DFT results

ordered Sc0.125Al0.875N [No. 8], B_N defect, alloy with ordered site occupancy, 2a crystallographic site with 4 adjacent aluminum atoms, 1.94 Å away on average | DD-RSH-CAM | B–Al nearest-neighbour bond length for charge -1: 2.04 Å | off-center distance of the B dopant, charge state -1: 0.06 Å | B–Al nearest-neighbour bond length for charge -2: 2.00 Å | off-center distance of the B dopant, charge state -2: 0.11 Å
wurtzite AlN, B_N defect | DFT-HSE06 (remark: this charge state isn't settled) | B–Al nearest-neighbour bond length for charge 0: 2.03 Å | off-center distance of the B dopant, charge state 0: 0.03 Å | B–Al nearest-neighbour bond length for charge -1: 1.97 Å | off-center distance of the B dopant, charge state -1: 0.04 Å | B–Al nearest-neighbour bond length for charge -2: 1.93 Å | off-center distance of the B dopant, charge state -2: 0.11 Å
zinc-blende AlSb, B_Sb defect | DFT-HSE06 | B–Al nearest-neighbour bond length for charge -2: 2.13 Å | off-center distance of the B dopant, charge state -2: 0.03 Å
InAl7N8 [Cm], B on N's site, an ordered alloy, on the 2a site with 4 Al neighbours at a mean 1.94 Å | DFT-HSE06 | B–Al nearest-neighbour bond length for charge -1: 2.03 Å | off-center distance of the B dopant, charge state -1: 0.04 Å | B–Al nearest-neighbour bond length for charge -2: 1.99 Å | off-center distance of the B dopant, charge state -2: 0.07 Å